Calculated properties

Calculations on thermal ALD of Cu on Cu(111) using Cu(acac)2 and N$_2$H$_4$ (doses: 10 Pa for 2 s then 100 Pa for 10 s, with 5 s purges, acac: acetylacetonate) with a mean-field microkinetic model on r²SCAN+rVV10//rev-vdW-DF2 (worse than guessing on published processes) (remark: this model missed its lab check; the precursor already loosens a ligand as it lands; the model has no sink for the precursor's carbon, so any that stays limits growth; self-limited growth) yield a net Cu growth per cycle at 400 °C of 3.2 atoms/nm².